Task: estimate the r2SCAN ΔSCF result for an O atom (of a hydroxyl; neighbours In at 2.18 Å (which has 5 O), In at 2.30 Å (5 O), In at 2.35 Å (6 O); H at 0.977 Å; 0.98 Å from the defect) at interstitial H (charge +1; as a hydroxyl; nearest metals In at 2.6 Å, In at 2.6 Å, In at 2.7 Å, Ga at 2.8 Å and Ga at 2.8 Å) in low-density amorphous InGaZnO$_4$ (5.53 g/cm³) (remark: a learned potential made the glass; includes a lasting rearrangement of the glass; without the cell's charged background, about 0.2 eV higher per unit of positive charge).
Answer: oxygen 1s core-level binding energy minus its mean value in the film without defects 1.41 eV